Calculated properties

When Li2In2Se3Te (C2) (on the lattice of Li2Ga2Se3Te) is calculated with r2SCAN meta-GGA (remark: without LO-TO splitting), the maximum zone-center phonon frequency (no LO-TO splitting) is 418 1/cm.